Calculated properties

r2SCAN gives Ni6ZrGe6 (#191) a ρλ along the worst axis of 16.0 ×10⁻¹⁶ Ω m².

r2SCAN gives rhombohedral B13C2 a ρλ along the worst axis of 23.6 ×10⁻¹⁶ Ω m².

r2SCAN predicts that LaNiIrAs2 (P4/nmm) has a ρλ along the worst axis of 41.5 ×10⁻¹⁶ Ω m².

r2SCAN gives Ni5TiSi (#123) a ρλ along the worst axis of 33.8 ×10⁻¹⁶ Ω m².

r2SCAN predicts that SnIn3La12 (#123) has a ρλ along the worst axis of 19.9 ×10⁻¹⁶ Ω m² and a current spin polarisation P of -7 %.

r2SCAN gives Pt2Pd8Cr (#12) a ρλ along the worst axis of 9.70 ×10⁻¹⁶ Ω m² and a current spin polarisation P of 6 %.

r2SCAN gives Mg3TaPt12 (P4/mmm) a ρλ along the worst axis of 20.5 ×10⁻¹⁶ Ω m².

r2SCAN gives PtCaN (#131) a ρλ along the worst axis of 330 ×10⁻¹⁶ Ω m².

r2SCAN predicts that SnMg2LaN (#123) has a ρλ along the worst axis of 257 ×10⁻¹⁶ Ω m².

r2SCAN predicts that Al2Au8Mg (#2) has a ρλ along the worst axis of 19.3 ×10⁻¹⁶ Ω m².

r2SCAN predicts that Sn2PdMg2 (#141) has a ρλ along the worst axis of 50.0 ×10⁻¹⁶ Ω m².

r2SCAN gives Zn4Au2Ca3 (#12) a ρλ along the worst axis of 15.6 ×10⁻¹⁶ Ω m².

r2SCAN gives Zn10AuPt4 (#166) a ρλ along the worst axis of 18.4 ×10⁻¹⁶ Ω m².

r2SCAN predicts that Hf5MoZn4 (P4/mmm) has a ρλ along the worst axis of 62.6 ×10⁻¹⁶ Ω m².

r2SCAN gives Ta3MnCa4N8 (#166) a ρλ along the worst axis of 24.8 ×10⁻¹⁶ Ω m² and a current spin polarisation P of -17 %.

r2SCAN predicts that Zn4La3Sr (#123) has a ρλ along the worst axis of 20.0 ×10⁻¹⁶ Ω m² and a current spin polarisation P of -1 %.

r2SCAN predicts that Y2ZrGaN (P4/mmm) has a ρλ along the worst axis of 21.5 ×10⁻¹⁶ Ω m².

r2SCAN gives Al2YGe (#123) a ρλ along the worst axis of 12.8 ×10⁻¹⁶ Ω m².

r2SCAN predicts that PtPd6Ba2Si (#12) has a ρλ along the worst axis of 51.0 ×10⁻¹⁶ Ω m².

r2SCAN predicts that Ga2Zn3La (#12) has a ρλ along the worst axis of 31.3 ×10⁻¹⁶ Ω m².

r2SCAN gives PdCa2Sr (#62) a ρλ along the worst axis of 53.1 ×10⁻¹⁶ Ω m².

r2SCAN+rVV10 predicts that AuPtBa4 (#15) has a ρλ along the worst axis of 44.2 ×10⁻¹⁶ Ω m².

r2SCAN gives NiHf3Ge3 (#12) a ρλ along the worst axis of 29.7 ×10⁻¹⁶ Ω m².

r2SCAN+rVV10 gives Y8SiP3Te4 (R-3m) a ρλ along the worst axis of 46.5 ×10⁻¹⁶ Ω m².